{"formula": "Ti2NbAs2", "sg": "P4/mbm", "xc": "r²SCAN", "bulk modulus [GPa]": 153}
{"formula": "tetragonal Ca2PdCu3Ga4", "sg": "P-4m2", "xc": "r²SCAN", "states at the Fermi level per eV per atom of its element (Ca 3d)": 0.42, "states at the Fermi level per eV per atom of its element (Pd 4d)": 0.25, "states at the Fermi level per eV per atom of its element (Cu 3d)": 0.11, "states at the Fermi level per eV per atom of its element (Ga 4s)": 0.045, "states at the Fermi level per eV per atom of its element (Ga 4p)": 0.56}